Computed values

PBEsol gives a neutral Pt-on-Ag antisite in PtAg3 [Pm-3m] (32-atom cell, Ag-rich) a formation energy of 0.15 eV.
PBEsol predicts that an Al₂InSc₂N₅(100) slab [C2/m] (film thickness 4.4 Å) has an average nearest-neighbor distance of 1.949 Å, a distance between the top and bottom atomic planes of the slab of 3.438 Å and a minimum interatomic distance of 1.864 Å.
rSCAN predicts that an ordered MgSe₀.₄Te₀.₆(100) slab [C2/m] (film thickness 18.3 Å) (remark: doubtful: it includes the strain energy of another functional's geometry) has a surface energy of 0.36 J/m^2.
Experiment gives TaN (phase not stated) a formation enthalpy of -252 kJ/mol (298 K). PW91 gives θ-TaN [P6̄m2] (remark: doubtful: it includes the strain energy of another functional's geometry) a heat of formation of -1.39 eV per atom.
r²SCAN+D3(BJ) gives S substituting for Te in MoSeTe [R3m] (1 in 16) (remark: doubtful: the k-points may have missed a band edge, or a crossing of bands) a computed largest Eg near the Fermi energy of 0.876 eV and a computed E_gap (HOMO-LUMO) of 0.876 eV.
PBE predicts that a PbCaS₂(112̄0) slab [R3̄m] (film thickness 4.1 Å) has an ionisation energy of 4.96 eV.
PBEsol predicts that Ga₂CdPdSr [P4/nmm] has a lattice parameter a of 4.405 Å, a cell parameter along the c axis of 10.90 Å, a ρ of 7.000 g/cm³, an average nearest-neighbor distance of 2.725 Å and a minimum interatomic distance of 2.492 Å.
r²SCAN predicts that GaInZnTe₄ [C2] has a volume of 32.5 Å^3/atom.
LDA gives SnAl₇Se₆S₂ [Cm] (middle pair) (remark: doubtful: it includes the strain energy of another functional's geometry) a defect pairing energy (negative when pairing is favourable) of -0.163 eV.
PBE+D3(BJ) gives a sheet of La2C2IBr [Cm] (2 layers) a cleavage energy of 0.24 J/m^2.
HSE06@PBE predicts that a thin (112̄0)-oriented layer of AlBN₂ (thickness ≈ 7 Å, P substituted for the outermost N) has a computed direct band gap of 2.999 eV.
PBE0 predicts that the (11-20) surface of Sc3InN4 [R-3m] (8.0 Å film) has an ionisation energy of 4.48 eV.
PBEsol gives a zinc-blende AlP(110) slab (film thickness 7.7 Å) an average nearest-neighbor distance of 2.333 Å, a distance between the top and bottom atomic planes of the slab of 6.199 Å and a minimum interatomic distance of 2.325 Å.
revPBE+D3(BJ) gives BiIn₂Ag₃O₆ [C2/m] a heat of formation of -0.91 eV per atom.
LDA gives Ta₂CN [P3m1] a computed band gap of 0.00 eV.
LDA predicts that substitutional Te on the Br site in KRbBrI [R3m] (1/7 substitution) has a net spin magnetic moment per cell of 1 μ_B and a maximum atom-resolved spin moment of 0.398 μ_B.
PBE gives Ni₃Pd₂ [C2/m] a lattice parameter a of 8.764 Å, a cell parameter along the b axis of 2.669 Å, a cell parameter along the c axis of 6.447 Å, a ρ of 10.09 g/cm³, an average nearest-neighbor distance of 2.545 Å and an angle β between the conventional lattice vectors a and c of 121.9 deg.
PBEsol gives substitutional P on the N site (next to 3 Al and 1 Ga) in ordered Ga₀.₅Al₀.₅N [Pmn2₁] (1/16 substitution) a lattice parameter a of 3.191 Å, a cell parameter along the b axis of 5.513 Å, a cell parameter along the c axis of 5.174 Å, a doped-site bond distance d_avg, averaged over the 4 nearest neighbours of 2.228 Å and a relative change in volume per atom of 4.293 %.
PBEsol gives the (110) surface of orthorhombic tridymite (SiO2) [C2221] (13.1 Å film) an average nearest-neighbor distance of 1.605 Å and a minimum interatomic distance of 1.544 Å.
PBEsol predicts that a ZnK₄PAs(112̄0) slab [R3m] (film thickness 11.3 Å) has an average nearest-neighbor distance of 2.776 Å, a distance between the top and bottom atomic planes of the slab of 8.651 Å and a minimum interatomic distance of 2.193 Å.
PBE+D3(BJ) predicts that a sheet of BiSbSe3 [R3m] (2 layers) (remark: doubtful) has an ionisation energy of 5.42 eV.
When bulk In0.5Ga0.5P (alloy, F-43m) is measured, the band gap is 1.9 eV (298 K, direct, random alloy (disordered Ga/In)). HSE06@PBE gives an ordered In₀.₅Ga₀.₅P(112̄0) slab [P3m1] (film thickness 8.0 Å) a computed direct band gap of 2.513 eV.
PBEsol gives substitutional S on the B site (next to 2 B, 3 Fe and 4 Ni) in NiFeB₂ [Pmn2₁] (1/16 substitution) an average DOS within approximately ±0.4 eV of the Fermi level of 0.521 states/eV per atom.
PBEsol predicts that substitutional B on the Si site (next to 1 C) in Si₇C [P4̄3m] (1/28 substitution) has a substitution energy of 0.75 eV.
PBE gives substitutional Ni on the Al site in AlCo₂Si₂ [P3̄m1] (1/6 substitution) a substitution energy of 1.20 eV.
PBEsol gives an ε-FeSi(001) slab (film thickness 11.0 Å) (remark: doubtful) a surface energy of 2.70 J/m^2.
PBE predicts that substitutional P on the Si site in 2H-SiC (12.5% P doping) has a lattice parameter a of 3.087 Å, a cell parameter along the c axis of 5.048 Å, a doped-site bond distance d_avg, averaged over the 4 nearest neighbours of 1.853 Å and a relative change in volume per atom of -0.846 %.
PBE predicts that a neutral Sn vacancy defect in SnGe₃SSe₃ [Pm] (calculated in a cell of 32 atoms) has a computed largest Eg near the Fermi energy of 0.952 eV and a computed E_gap (HOMO-LUMO) of 0.000 eV.
PBEsol predicts that substitutional Cu on the Zn site (site 7 of 7) in ordered Mg₀.₁₂₅Zn₀.₈₇₅O [Pm] (7.14% Cu doping) has a net spin magnetic moment per cell of 0.998 μ_B and a maximum atom-resolved spin moment of 0.548 μ_B.
PBEsol predicts that an Al₂NiPt(100) slab [P2₁] (film thickness 9.5 Å) has an average nearest-neighbor distance of 2.453 Å, a distance between the top and bottom atomic planes of the slab of 7.728 Å and a minimum interatomic distance of 2.413 Å.
PBE gives the (110) surface of ZrTiSi4 [F222] (6.4 Å film) an E_vac − EF of 3.97 eV.
PBE gives a neutral As vacancy defect (site 5 of 6) in AlGa₂As₃ [Pm] (calculated in a cell of 24 atoms) an avg. 1NN radial relaxation around the defect (+ outward, − inward) of -0.125 Å and a greatest distance moved by any host atom of 0.410 Å.